ReIrLi2O6 (11-20) surface (R-3), 5.1 Å slab; PBE; surface energy: 0.9 J/m²